Calculated properties

## 4H-SiC, N interstitial (N<sub>i</sub>), 4H polytype, charge 0, spin 1/2, about Cs symmetry, nucleus: C with 4 Si at 1.84 to 1.89 Å, 3.83 Å from the atom with the most spin
DD-PBE0 on HSE06 geometries results
A<sub>iso</sub>(¹³C): 13.1 MHz
dipolar part of the ¹³C hyperfine interaction, (A∥ − A<sub>iso</sub>)/2: 1.78 MHz
N↑ − N↓ in the atom's Voronoi cell: 0.016 electrons

## CH<sub>2</sub>CCCHCHC/NiSi(111) with mixed Ni/Si termination
r2SCAN+rVV10//rev-vdW-DF2 results
remark: the same calculation in rev-vdW-DF2 missed its lab check
ΔE<sub>form</sub> (ref. CH<sub>4</sub>(g) and H<sub>2</sub>(g)): 7.81 eV

## formation of cyclo[CH(Si)CHCHCHCH]* and Cl* from cyclo[CH(SiCl)CHCHCHCH]* on the Si termination of MnP-type RhSi(011) (lattice constants b < a < c)
optB88-vdW//rev-vdW-DF2 results
remark: not checked against measurements
surface reaction energy ΔE, each adsorbate in its own cell: 0.16 eV

## amorphous InGaZnO4 of low density (5.24 g/cm³), O atom (bonded to 1 Ga and 2 Zn at 1.83 to 1.95 Å), defect-free, quenched sample 8
r2SCAN with semicore states results
remark: such values missed their lab check; a learned potential made the glass
¹⁷O C_Q: 5.72 MHz

## Si, substitutional Hf impurity (Hf<sub>Si</sub>), chemical potentials referenced to the elemental phases
r2SCAN with HSE06 band edges results
remark: not checked against measurements
defect formation energy at mid-gap: 2.30 eV
preferred defect charge q with the electron chemical potential at mid-gap: 0.00 e

## rutile GeO2 (P42/mnm), Ti on Ge's site, net spin 0 μB at charge 0 and 1 μB at charge -1
r²SCAN results
remark: one charge would lose its carrier to a band; such barriers missed their lab check, and real ones can be far lower
E<sub>b</sub>,n (classical, CC diagram, q = 0 before capture): 0.46 eV
height of the crossing point above the initial-state minimum in the configuration coordinate diagram, hole capture at q = -1: 1.59 eV

## H<sub>2</sub>O<sub>2</sub> adsorbed on a bare AlN(10-10) slab, coverage 1.08 per nm², reacted: split into O2 (on Al) and 2 × H (on N), 2 O-H bonds opened
ωB97M-V//r2SCAN+rVV10 results
remark: not checked against measurements; other products may be lower
reactive adsorption energy E<sub>ads</sub> vs. gas-phase adsorbate (more negative = stronger binding): -4.32 eV

## bare Ru(0001) surface, bis(cyclopentadienyl)ruthenium adsorbed, in-plane cell area 1.01 nm²
transition-state theory on optB88-vdW//r2SCAN+rVV10 results
remark: not checked against measurements; crowded by its periodic images; the adsorbed molecule has a nearly broken bond
Arrhenius activation energy of molecular desorption at 250 °C: 2.22 eV
lg(k<sub>des</sub>/s⁻¹), molecular desorption, T = 150 °C: -9.8
lg(k<sub>des</sub>/s⁻¹), molecular desorption, T = 250 °C: -4.7
lg(k<sub>des</sub>/s⁻¹), molecular desorption, T = 350 °C: -1.3
lg(k<sub>des</sub>/s⁻¹), molecular desorption, T = 450 °C: 1.2

## CuBi (Pmma, No. 51), r2SCAN-relaxed structure, b < a < c
PBEsol + Boltzmann transport with a constant mean free path results
remark: the same calculation in r2SCAN missed its lab check; without dispersion, so weakly bound layers or chains may lie too far apart; so anisotropic that a polycrystal's value can lie far from the mean
Hall carrier concentration n<sub>H</sub> at 295 K (from the magnitude of the mean R<sub>H</sub>): 9.81 ×10²² cm⁻³
ratio of Hall mobility to mean free path (in nm) at 295 K: 0.331 cm²/Vs

## the fcc Ir(111) / about 10 Å of melt-quenched W2C / fcc Ir(111) junction, the lowest in energy of 3 small samples, listed from the bottom up, close-packed rows parallel, the two leads aligned
r²SCAN results
remark: this method missed its lab check; a learned potential made the glass
rigid work of separation at the weakest rigid cut: 4.14 J/m²
relaxed work of separation at the weakest rigid cut: 3.97 J/m²
rigid work of separation between the lower Ir and the W<sub>2</sub>C: 6.13 J/m²
rigid work of adhesion of the W<sub>2</sub>C/top Ir interface: 6.10 J/m²

## polar orthorhombic (Pca21) ZrO2 with uncompensated vacancies on 1.56% of the O sites, stress-free, Zr32O63 cell, uniform polarization reversal with oxygen crossing the cation planes, through Pbcm
r2SCAN+rVV10 results
mean anion travel with respect to the cation sublattice: 0.694 angstrom
path-averaged effective charge of an anion: -2.02 e

## vacuum-separated HfO<sub>2</sub> (-101) slab containing 8 cation layers and constructed from the monoclinic structure (space group P21/c), both surfaces substituted, each with 1 × (3 O → 2 N) per 35 Å²
one-shot HSE06 on r2SCAN+rVV10 orbitals and geometries results
remark: not checked against measurements; the k-mesh can miss a band edge
electron affinity measured from the bulk E<sub>C</sub> to the mean of the two surface vacuum levels: 2.00 eV